First-principles data

CsGaPo2 (space group C2/c, no. 15) by r2SCAN => net moment 0.0 μB/atom
ordered Hf0.5Ti0.5Pb (space group I4/mmm, no. 139) by r2SCAN (remark: the magnetic order is undecided) => net moment 0.1 μB/atom
Sc3CSe2 (space group P-3m1, no. 164) by r2SCAN => net moment 0.0 μB/atom
KTa8C8 (space group I4/mmm, no. 139) by revTPSS => net moment 0.0 μB/atom
ScNi3Cu2 (space group Cmmm, no. 65) by r2SCAN => net moment 0.0 μB/atom
mercuric molybdate (space group C2/c, no. 15) by r2SCAN+D4 => net moment 0.0 μB/atom
Ag15HgMoO4(AsO4)(SO4)2Te4 (space group P1) by r2SCAN => net moment 0.0 μB/atom
Tl2V2O7 (space group P2_1/c, no. 14) by r2SCAN+U => net moment 0.0 μB/atom
PrTiO3 (space group Pnma) by r2SCAN (remark: 4f moments left out; the magnetic order is undecided) => net moment 0.0 μB/atom; vs lab value: PrTiO3 (phase not stated): saturation moment per atom 0.1 μB (4.2 K, net moment of non-collinear magnetic structure, magnetization)
NbV3O10 (space group Pmn21) by r2SCAN => net moment 0.0 μB/atom
double perovskite lanthanum magnesium titanate by HSE06 => net moment 0.0 μB/atom
BiAlWO6 (space group P31c, no. 159) by r2SCAN => net moment 0.0 μB/atom
CeGe24Si11O72 (space group P2, no. 3) by r2SCAN => net moment 0.0 μB/atom
Ca39RuO40 (space group P4/m, no. 83) by r2SCAN => net moment 0.0 μB/atom
K2BiPaO6 (space group P4/mmm, no. 123) by r2SCAN => net moment 0.0 μB/atom
Nd3Cu2Sc(SO4)4(TeO3)4 (space group P1) by r2SCAN+U (remark: 4f moments left out) => net moment 0.0 μB/atom